DFT results

compound; space group; functional; result
InGeS3; C2/m; r2SCAN+rVV10 shifted to the HSE06 gap; "refractive index at 589 nm (at 43° from c) 2.81; refractive index at 589 nm (along b) 2.87; refractive index at 589 nm (at 42° from a) 2.89"
bromotrifluoromethane (CBrF3); P21/c; r2SCAN+rVV10 shifted to the HSE06 gap; "refractive index at 589 nm (at 38° from c) 1.48; refractive index at 589 nm (along b) 1.57; refractive index at 589 nm (at 15° from a) 1.58"